Calculated properties

ZrS2O6 (Pa-3, #205) / LDA (remark: doubtful: it includes the strain energy of another functional's geometry) / ΔH_f -2.26 eV per atom
HfZrO4 (R-3m, #166) / PET-OMAD-S (machine-learned potential) / atomic volume 10.7 Å³/atom
GeInSbSe4 (R3m, #160) / vdW-DF-C09 / N(E) within ~0.2 eV of E_F 0.372 states/eV per atom
InCo3BiS2 (R-3m, #166) / MACE-MPA-0 (machine-learned potential) / incompressibility 86 GPa
theta-Ni2Si (P63/mmc), at 10 GPa / GGA-PBE / theoretical VBM–CBM gap 0.00 eV; vs experiment: Ni2Si (Pnma) at ambient pressure: band gap 0 eV (metallic, no gap)
Ga4Al3As7 (R3m, #160), R3m ordered phase, 14% dissimilar pairs / GFN1-xTB (tight binding) / VRH shear modulus G 29.22 GPa / aggregate Young's modulus Y (VRH) 75.49 GPa
Ti3Ge (Pm-3n) / rev-vdW-DF2 (remark: doubtful: it includes the strain energy of another functional's geometry) / ΔH_f -0.44 eV per atom
Na6NAs (P-6m2, #187) / PET-OMat-S (machine-learned potential) / atomic volume 21.5 Å³/atom
YLuCl6, freestanding sheet, under an in-plane biaxial strain of +3% / HSE06@PBE / CBM depth below vacuum 2.43 eV
Ta2O5 (I4/mmm, #139) / r²SCAN (remark: doubtful: it includes the strain energy of another functional's geometry) / ΔH_f -2.90 eV per atom; vs experiment: Ta2O5 (phase not stated): formation enthalpy -489 kcal/mol (298 K)
Ga4P3Sb (Amm2) / CHGNet 0.3.0+D3(BJ) (machine-learned potential) / atomic volume 21.8 Å³/atom
BaSrHfTiO6 (Pmmm), -1.5% uniaxial strain along [001] / MACE-MPA-0 (machine-learned potential) / ΔE vs. the undeformed cell 2.498 meV per atom / uniaxial stress σ (positive in tension) -3.954 GPa
PbGe3 (P3m1, #156) / r²SCAN+SOC / N(E) within ~0.2 eV of E_F 0.136 states/eV per atom
beta1-Ni3Si, under biaxial strain of +1% in the (001) plane / GFN1-xTB (tight binding) / atomic volume 12.8 Å³/atom
GaAl (R-3m, #166) / LDA+SOC / N(E) within ~0.2 eV of E_F 0.410 states/eV per atom / mean magnitude of the group velocity on the Fermi surface 13.72 10⁵ m/s
ZrSiN2O (Cc, #9) / SevenNet-0+D3(BJ) (machine-learned potential) / lowest optical phonon frequency at Γ (imaginary shown as negative) 109.5 cm^-1
BiSbTe3 (R3m) / LDA / atomic volume 31.9 Å³/atom
In3GaTe2Se2, freestanding sheet, -2% in-plane uniaxial strain perpendicular to the shortest lattice vector / HSE (remark: doubtful) / ionization energy 6.11 eV
NbCu (P63/mmc, #194) / GGA-PBE / C33 215.5 GPa / C44 63.06 GPa / polarization-averaged intraband plasma energy 2.787 eV / ħω_p,ab 2.901 eV / direction-averaged ρλ 23.65 10⁻¹⁶ Ω m² / bulk resistivity × MFP, basal plane 22.61 10⁻¹⁶ Ω m²
CoNiO2 (P2/m, #10), under biaxial strain of -2% in the (010) plane / GGA-PBE (remark: doubtful: the run may have ended in a false, metastable or unconverged electronic or spin state) / N(E) within ~0.4 eV of E_F 0.870 states/eV per atom / largest on-site spin moment 2.400 μ_B / ΔE vs. the undeformed cell 6.949 meV per atom
W6ZnSiSe6 (P-6, #174), +2.25% strain along the [0001] axis, no transverse cell relaxation / GGA-PBE / mean NN distance 2.664 Å / shortest center-to-vertex distance in the W coordination polyhedron 2.590 Å / maximum first-shell W–neighbour separation r_max 2.825 Å
Zr2WPtSi4 (Pm, #6) / GGA-PBE / ΔH_f -0.54 eV per atom
Ge2SeTe, freestanding sheet, -2% in-plane uniaxial strain perpendicular to the shortest lattice vector / LDA+SOC / reciprocal of the direction-averaged inverse hole effective mass 0.199 m_e
Cu3AsP2Cl2 (Fmm2, #42) / GGA-PBE / lattice constant a 6.682 Å / b-axis length 8.060 Å / c-axis lattice parameter 12.35 Å / crystallographic density D_x 3.978 g/cm^3 / mean NN distance 2.315 Å / shortest center-to-vertex distance in the As coordination polyhedron 2.293 Å